Calculated properties

A calcium dopant on a germanium site (Ca_Ge) in α-GeSe (with the pure elements as reservoirs) was studied in r2SCAN+rVV10 with HSE06 band edges (remark: not checked against measurements), where its ΔHf (EF = E_VBM + Eg/2) equals -3.58 eV and its stable charge state q at midgap EF equals 0.00 e.
Within r2SCAN + Landauer transport, Mo on the Ni site at the (101) twin boundary in MnP-type NiSi (0.99 solute atoms per nm²) (remark: this method missed its lab check on pure metals' clean boundaries; a lower structure may exist; what a magnetic solute adds depends strongly on the functional; the functionals differ on the solute's moment; may not be converged) is found to have a specific resistance for spin-up electrons of 3.73 fΩ m² and a spin-down channel area-specific resistance of 3.58 fΩ m².
oxygen interstitial near the heterointerface of an amorphous Al2O3 film on amorphous InGaZn4O7 (6.7 Å into the amorphous InGaZn4O7 from interface 1, bonded to 2 O at charge +2, bonded to 1 Ga + 1 In + 2 Zn at charge -2) was studied in HSE06 (remark: one site in one model; shallow levels aren't counted), where its stable charge state q at EF = EV (amorphous InGaZn4O7) equals 2 e and its charge state of lowest formation energy at the conduction band minimum of amorphous InGaZn4O7 equals -2 e.
Within r2SCAN-D4/SMD//B3LYP-D4 with 12 explicit outer waters, the aqueous-phase reaction of [Mn(C2H3O2)(H2O)4]⁺ with C2H3O2⁻ giving [Mn(C2H3O2)2(H2O)3] + H2O (ligand, in any protonation state: acetate) (remark: the same calculation in ωB97M-V/SMD missed its lab check; the method's mean absolute error on like measurements is 2.9 log units; a structure keeps a stray imaginary mode) is found to have a log10 of the complex formation constant at 25 °C of 2.7.
Within harmonic transition-state theory on rev-vdW-DF2, the elementary step NiCl2* → NiCl* + Cl* on NiAl(110) (Al/Ni termination, Ni precoverage 22.4 nm⁻²) (0.94 nm² cell) (remark: this method missed its lab check on clean surfaces' barriers; the surface itself rearranges; the layer rearranges into a higher form than its reference, and a lower one may exist; an adsorbed state may be short-lived; the saddle has no imaginary mode on a rigid slab; the program warned about an electronic state; the saddle is mainly another motion than the bond's breaking) is found to have a log10 of the forward rate constant in s⁻¹ at 200 °C of 9.7, a log10 of the forward rate constant in s⁻¹ at 300 °C of 10.1 and a log10 of the forward rate constant in s⁻¹ at 400 °C of 10.5.
the aqueous cleavage of the Si-H bond of SiH3-H by HF with H3O⁺ (3 further explicit waters, etchant at 1 mol/L, its parts already together, direct path with no adduct) was studied in ωB97M-V/C-PCM//B3LYP-D4 (remark: this method missed its lab check), where its ΔGRC relative to isolated reactants (T = 25 °C) equals 35.6 kJ/mol, its Gibbs free energy of activation for Si–F bond formation, Si–H bond cleavage and 3 H transfers at 25 °C relative to the separated reactants equals 109.9 kJ/mol and its Gibbs free energy of the product complex relative to the separated reactants at 25 °C equals -52.7 kJ/mol.
Within RPBE//rev-vdW-DF2, the reaction MoO2(acac)2* → MoO(acac)2* + O* on Mo(110) precovered with 4.6 O per nm² (1.75 nm² cell, acac: acetylacetonate) (remark: the barrier may be too high, as the path starts above the reactants' lowest state; the saddle has no imaginary mode on a rigid slab) is found to have an energy barrier for the surface reaction from the adsorbed initial state of 0.62 eV and an apparent activation energy relative to the gas-phase reactant of -1.39 eV.
Within r2SCAN+rVV10, a chromium adatom on ruthenium (0001) (remark: functionals disagree on its spin) is found to have a minimum adatom–Ru distance at the TS of the lowest-barrier hop of 2.51 Å, an adatom z coordinate at the saddle point of the easiest hop, with the clean surface's topmost atom at z = 0 of 2.08 Å, a Bader charge at the transition state for the most favourable hop of 0.60 e and an adatom spin moment magnitude (Hirshfeld) at the lowest-barrier hopping saddle point of 4.20 μ_B.
gaseous SiCl(NH2)2 (name: diamidochlorosilicon) was studied in binary-encounter-Bethe (BEB) theory on G0W0 levels//ωB97X-D3(BJ) (remark: this method missed its lab check), where its total electron ionization (EI) cross-section maximum equals 12.4 Å².
a Fe monomer on bare InP(110) was studied in r2SCAN+rVV10 (remark: this method missed its lab check on metal adatoms; the adatom is metastable, as it's lower once it enters or rearranges the surface; it lies within the top layers, so is no ordinary adatom; functionals disagree on its spin), where its adsorption energy relative to the free atom (negative = bound) equals -2.749 eV.
hydrolytic Si–N scission by the acid H3O⁺(aq) in a Si(OH)3-NHSiH3 cluster representing silicon nitride (no further explicit waters, etchant at 1 mol/L, associative path) was studied in PBE0-D3(BJ)/SMD//B3LYP-D4 (remark: this method missed its lab check; no saddle was found, so a constrained structure stands in for it; with so few waters the separated reactants lie too high, so the etchant seems too reactive), where its G(TS1) − G(separated reactants) for Si–O formation at 25 °C equals -25.8 kJ/mol.
the Ir(111)/Si-terminated 3C-SiC(111) coincidence interface containing W (one solute atom per 0.77 nm², matched at 4:3 surface cells, rotated by 30°, SiC strained by 1.9% and 1.9%) was studied in PBEsol (remark: the same calculation in r2SCAN missed its lab check; an idealized interface, with no sites tried inside the SiC; the conductor would break within itself first; includes a transfer of charge that parted faces wouldn't have), where its solute-induced change in the work of separation per solute atom in the Rice-Wang model, solute on the SiC side after fracture (negative = embrittling) equals 3.80 eV.
Within harmonic transition-state theory on optB88-vdW//rev-vdW-DF2, the reaction NH* + O* → OH* + N* on Co/Si-terminated CoSi2(110) (remark: the same calculation in rev-vdW-DF2 missed its lab check on barriers) is found to have a log10 k_fwd (s⁻¹ per site, unit coverages) at 200 °C of -2.1, a log10 k_fwd (s⁻¹ per site, unit coverages) at 300 °C of 0.7, a log10 k_fwd (s⁻¹ per site, unit coverages) at 400 °C of 2.6 and a log10 of the reverse rate constant in s⁻¹ at 300 °C, per site at unit coverages of 13.1.
the gas-phase dissociative electron attachment e⁻ + HNsBu2 → CH3CH2CHNHCH(CH3)CH2CH3 + CH3⁻ (parent molecule: di-sec-butylamine) was studied in CCSD(T)//ωB97X-D3(BJ) (remark: not checked against measurements), where its thermodynamic threshold (T = 0 K) equals 3.39 eV.
Within r²SCAN, a missing zinc atom (v_Zn) in ZnSe (net spin 1 μB at charge -1 and 0 μB at charge -2) (remark: this method missed its lab check) is found to have a (2-/1-) level relative to the valence band maximum of 0.46 eV and a (2-/1-) level's depth below the conduction band minimum of 1.41 eV.
Within rev-vdW-DF2, the band of the C-O stretch of CO bonded to Ru (the higher in wavenumber of 2 such; one mode per cell) at the reacting site before the step O-Ru(C5H5)(CO)2* + H2O → O-Ru(OH)(CO)2* + CpH (earlier: RuCpEt(CO)2 binds at O-H and loses Et as C2H6) on α-cristobalite SiO2(101) with 4.9 single silanols per nm² (1.6 nm² cell) (remark: not checked against measurements) is found to have an IR band intensity per simulation cell (electric field along the surface normal) of 0.3 km/mol.
Within harmonic transition-state theory on optB88-vdW//rev-vdW-DF2, H loss from adsorbed AlH(CH3)2 to give Al(CH3)2* and H* on the Al/Ir termination of IrAl(110) after preadsorption of 7.8 Cl atoms nm⁻² (1.02 nm² cell) (remark: the same calculation in rev-vdW-DF2 missed its lab check on clean surfaces' barriers; an adsorbed state may be short-lived; it may split as it lands; the saddle has no imaginary mode on a rigid slab; the layer rearranges into a higher form than its reference, and a lower one may exist; the saddle is mainly another motion than the bond's breaking) is found to have a log10 of the forward rate constant in s⁻¹ at 200 °C of 10.7, a log10 of the forward rate constant in s⁻¹ at 300 °C of 10.9 and a log10 of the forward rate constant in s⁻¹ at 400 °C of 11.1.
N on O's site in ZrSiO4 (I41/amd) (net spin 1 μB at charge 0 and 0 μB at charge -1) was studied in DD-r2SCAN, where its (1-/0) level relative to the valence band maximum equals 3.27 eV and its (1-/0) level's depth below the conduction band minimum equals 4.41 eV.
monolayer SnSe2 on a polar monolayer of α-In2Se3-type Al2Se3 (1×1 on 1×1 cells, the polar layer strained to fit, the polar layer's dipole towards SnSe2, which lies on its fourfold side) was studied in r2SCAN+rVV10 (remark: not checked against measurements; rough, as the gap is nearly or fully closed), where its valence band edge relative to the vacuum level above the top surface (at 0.25 of the distance from Γ to M) equals -5.249 eV, its fraction of the VBM state localized on layer 1 from the bottom equals 100 %, its fraction of the VBM state localized on layer 2 from the bottom equals 0.00 %, its M-valley conduction band edge Ec relative to the vacuum level on the upper side equals -5.218 eV, its share of the CBM partial charge density in layer 1 from the bottom equals 3 % and its share of the CBM partial charge density in layer 2 from the bottom equals 97 %.
Within PW6B95-D3(BJ)//ωB97X-D3(BJ), the gas-phase abstraction Rh(EtCp)(CO)2 + Br → Rh(cyclo[C(CHCH3)CHCHCHCH])(CO)2 + HBr (remark: the same calculation in ωB97M-V missed its lab check on activation energies; the saddle lies below the separated products) is found to have a ΔH‡ (298 K, doublet path, vs. separated reactants) of -22.2 kJ/mol.
Within r2SCAN+rVV10, a neutral As atom on N's site in H-terminated GaN(0001) (H on three top atoms in four, 1.05 nm² cell) (remark: includes a rearrangement of the surface) is found to have an average As–host bond length in the fourth layer of 2.38 Å.
Within rev-vdW-DF2, decomposition of Ti(C6H6)2* to Ti(C6H6)* + C6H6* on C54-structured TiSi2(111) with Si termination and a precoverage of 3.9 N(CH3)2/nm² (1.82 nm² cell) (remark: this method missed its lab check on clean surfaces' barriers; the barrier may be too high, as the path starts above the reactants' lowest state; the layer rearranges into a higher form than its reference, and a lower one may exist; the search may have missed a lower arrangement of the layer; DFT didn't follow the whole path; it binds differently on the clean surface; the clean surface's value is doubtful) is found to have a difference in gas-referenced transition-state energy between the covered and clean surfaces (covered − clean) of 1.85 eV.
Within ωB97X-D3(BJ), gaseous Sn(Me-amd)2⁺ (doublet, cation of: bis(N,N'-dimethylacetamidinato)tin) is found to have a shortest center-to-ligand Sn-N distance of 2.105 Å, a max. central atom-ligand distance d(Sn-N) of 2.181 Å, a smallest ∠(N–Sn–N) of 62 ° and a maximum N-Sn-N angle of 151 °.
Os on Ti's site in rutile TiO2 (P42/mnm) (charge +1, spin 3/2, about D2h symmetry, nucleus: O with 3 Ti at 1.89 to 2.01 Å, 4.61 Å from the atom with the most spin, mean of 4 alike) was studied in PBEsol on HSE06 geometries, where its isotropic hyperfine parameter a for ¹⁷O equals -0.32 MHz, its axial component of the ¹⁷O hyperfine tensor, (A∥ − A_iso)/2 equals -0.22 MHz and its net spin within the atom's Voronoi cell equals 0.003 electrons.
Al on Zn's site next to interstitial H in zinc-blende ZnS (F-43m) (charge 0, atom: Zn with 4 S at 2.34 to 2.38 Å, 2.3 Å from the defect) was studied in r²SCAN, where its ground-state Bader charge of Zn equals 0.97 e and its Bader charge difference Δq of Zn (defective minus pristine crystal) equals 0.03 e.
Within RPBE, a Zr monomer on bare TiC(100) (remark: the same calculation in r2SCAN+rVV10 missed its lab check on metal adatoms) is found to have an adsorption energy relative to the free atom (negative = bound) of -4.239 eV.
Hf0.5Zr0.5O2 (Pca2₁) ((101) film at 0% biaxial strain, one quasi-random Hf16Zr16O64 cell, uniform polarization reversal with oxygen crossing the cation planes, through Pbcm) was studied in r2SCAN+rVV10, where its average anion displacement relative to the cations equals 0.691 Å and its anion effective charge Z_eff averaged over its displacement equals -2.03 e.
Within HSE06 on r2SCAN+rVV10 geometries, a free-standing Hf0.5Zr0.5O2 slab (parent phase: polar orthorhombic Pca21, orientation: (001), cation layers: 6) (polar axis c, Hf and Zr in alternate planes, with 1 NH3 taken up on each face per 26 Å² cell, faces named by its polarization as cut) (remark: not checked against measurements; the film left that phase as it relaxed, and what it became depends on the search; rough, as the bare film leaves this phase) is found to have a reaction energy per NH3 taken up by the bare film (negative if exothermic) of -0.816 eV.
Within ωB97X-D3(BJ), the gas-phase proton-transfer reaction Pt(NH2)2F4 + NH3 → Pt(NH2)3F3 + HF (remark: spin-contaminated; a species has a lower, rearranged form) is found to have a S(TS) − S(separated reactants) at 298 K and 1 bar on the singlet spin surface of -168.7 J/(mol K) and a zero-point energy correction to the activation enthalpy from separated reactants (singlet pathway) of 12.2 kJ/mol.
gas-phase dissociative attachment (e + Ru(PF3)5 → PF3⁻ + Ru(PF3)4) was studied in B2GP-PLYP-D3(BJ)//ωB97X-D3(BJ) (remark: not checked against measurements), where its thermodynamic threshold (T = 0 K) equals 2.39 eV.
Within r2SCAN+rVV10//rev-vdW-DF2, Co(CO)(NO) adsorbed on Al/Co-terminated CoAl(110) precovered with 11.0 O per nm² (0.91 nm² cell) (remark: the same calculation in rev-vdW-DF2 missed its lab check on clean surfaces; the surface itself rearranges; the energy of spin polarization is rev-vdW-DF2's; a ligand is bound by another atom than usual; the slab's lower magnetic state isn't used) is found to have an E_ads − E_ads(clean surface), positive if weaker of 0.96 eV.
Ti(CH3) on Si/Ti-terminated Ti5Si3(0001) was studied in rev-vdW-DF2 (remark: the program warned about an electronic state), where its shortest Ti_ads–Ti_surf distance equals 2.53 Å, its minimum adsorbate–surface Ti–Si distance equals 2.58 Å, its minimum adsorbate–surface C–Ti distance equals 2.38 Å, its adsorbate Ti–C bond length equals 2.19 Å and its adsorbate C–H bond length equals 1.11 Å.